When Ca3PdGa3Ge2 (space group P31m) is calculated with optB88-vdW, the density of states within about 0.4 eV of the Fermi level is 0.359 states/eV per atom.

We ran r2SCAN+rVV10 on Nb2VMo (space group Fm-3m) and found that its density of states within about 0.4 eV of the Fermi level is 1.210 states/eV per atom.

We ran HSE06 on the (101) surface of BaMg2Bi2 (space group I4/mmm) (8.8 Å film) and found that its ionization energy is 4.54 eV.

When the dysprosium manganese germanide DyMn₂Ge₂ (space group No. 139) is calculated with HSE06, the net moment is 2.47 μB/atom.

When a (10-10) slab of potassium silver nickel bromide K₂AgNiBr₆ (space group No. 148) (4.2 Å slab) is calculated with PBEsol, the largest spin moment on one atom is 1.471 μB.

When aluminum antimonate (AlSbO₄) (space group No. 12) is calculated with MACE-MPA-0+D3(BJ) (machine-learned potential), the energy of formation is -2.22 eV/atom.

We ran r2SCAN on a (110) slab of Ti-Mo compound TiMo₃ (space group No. 225) (8.8 Å slab) and found that its mean distance to the nearest neighbour is 2.644 Å, its distance between the film's outermost nuclei is 6.697 Å and its shortest distance between two atoms is 2.579 Å.

We ran GW (G₀W₀@r2SCAN) on neutral scandium on the gallium site (site 2 of 2) in ordered Sc₀.₃₇₅Ga₀.₃₇₅Al₀.₂₅N (space group No. 81) (32-atom supercell) and found that its computed widest gap near the Fermi level is 4.240 eV and its computed gap between filled and empty levels is 4.240 eV.

When a neutral vacant arsenic site (4-fold site) in molybdenum diarsenide (MoAs₂) (space group No. 36) (36-atom cell, As-rich growth conditions) is calculated with r2SCAN, the defect formation energy is 2.84 eV.

When a slab cut parallel to the (001) plane of yttrium gold silicide YAuSi (roughly 12 angstroms thick, using the ordered phase's crystallographic axes, outermost yttrium atoms replaced by lanthanum) is calculated with HSE06, the work function is 2.48 eV.

We ran mBEEF on the platinum tin niobium sulfide PtSnNb₂S₈ (space group No. 6) and found that its density of states within about 0.4 eV of the Fermi level is 0.311 states/eV per atom.

We ran r2SCAN on a (101) slab of Sc₃GeN (space group No. 127) (3.5 Å slab) and found that its mean distance to the nearest neighbour is 2.128 Å, its distance between the film's outermost nuclei is 3.508 Å and its shortest distance between two atoms is 1.934 Å.

When a copper dopant on a cadmium site in ordered RbMg₀.₅Cd₀.₅F₃ (space group No. 225) (1 of 4 replaced) is calculated with HSE06, the substitution energy is 1.73 eV.

When a nanosheet of rhodium gallium selenide RhGaSe₃ is calculated with SCAN, the electron affinity is 4.69 eV.

When a neutral vacant indium site (site 4 of 4) in ordered InP₀.₇₅As₀.₂₅ (space group No. 156) (32-atom supercell) is calculated with PBEsol, the computed widest gap near the Fermi level is 0.321 eV and the computed gap between filled and empty levels is 0.000 eV.

When a magnesium dopant on an indium site in ytterbium indium carbide Yb₃InC (space group No. 221) (1 of 8 replaced) is calculated with r2SCAN (remark: doubtful), the lattice constant a is 4.895 Å and the mean distance from the doped site to its 12 nearest neighbours is 3.529 Å.

We ran MS1 on the Sr-Mg-Au compound SrMgAu (space group No. 62) (remark: doubtful: it includes the strain energy of another functional's geometry) and found that its energy of formation is -0.64 eV/atom.

We ran r2SCAN+D4 on a neutral Sr vacancy (15-fold site) in Sr3Zn3Al (space group P-1) (28-atom cell, from the pure elements) and found that its defect formation energy is 2.15 eV.

We ran r2SCAN on the (10-10) surface of Fe2CoNi3 (space group P-3m1) (8.5 Å film) and found that its net moment is 1.63 μB/atom.

When the (110) surface of Nb2W2Mo (space group Fmm2) (9.1 Å film) is calculated with rev-vdW-DF2, the density of states within about 0.2 eV of the Fermi level is 0.838 states/eV per atom.

When a nanosheet of InGa₅Te₄S₂ (space group No. 8) (N = 2 layers) is calculated with HISS (remark: doubtful), the ionization energy is 5.91 eV.

We ran optPBE-vdW on the (001) surface of CaMgAuAl (space group C2/m) (7.6 Å film) (remark: doubtful: it includes the strain energy of another functional's geometry) and found that its surface energy is 0.94 J/m2.

We ran r2SCAN on a neutral fluorine self-interstitial in indium manganese gallium fluoride InMnGaF₆ (space group No. 149) (27-atom supercell) and found that its net spin moment of the cell is 14 μB and its largest spin moment on one atom is 4.240 μB.

When the tin platinum sulfide Sn₂PtS₆ (space group No. 148) is calculated with TASK, the mean electron mass is 0.96 m_e.

When the Ir-Cu compound Ir₈Cu (space group No. 139) is calculated with r2SCAN, the lattice constant a is 8.117 Å, the lattice constant c is 3.831 Å, the density is 21.07 g/cm³, the mean distance to the nearest neighbour is 2.675 Å and the shortest distance between two atoms is 2.661 Å.

We ran r2SCAN on a (100) slab of Ni-Cu compound Ni₃Cu₄ (space group No. 12) (10.8 Å slab) and found that its surface energy is 2.20 J/m2.

When As substituting for Ti in Ti3Pt (space group Pm-3n) (1 in 24) is calculated with HSE06, the density of states within about 0.4 eV of the Fermi level is 0.764 states/eV per atom.

When the barium manganese rhodium phosphide BaMnRhP₂ (space group No. 119) is calculated with r2SCAN, the bulk modulus is 93 GPa.

When MgSnIn4S8 (space group R3m) is calculated with LDA, the density of states within about 0.4 eV of the Fermi level is 0.207 states/eV per atom.

When a neutral vacant strontium site in Sr₂HgO₂Br₂ (space group No. 12) (28-atom supercell) is calculated with HSE06, the mean outward shift of the defect site's first shell of neighbours is 0.292 Å and the largest shift of a host atom is 0.339 Å.

When the (110) surface of Rb2NaCrF6 (space group Fm-3m) (8.9 Å film) is calculated with HSE06, the electron affinity is 1.86 eV.

We ran HSE06 on a (110) slab of ordered InSe₀.₅S₀.₅ (space group No. 31) (7.6 Å slab) and found that its ionization energy is 6.02 eV.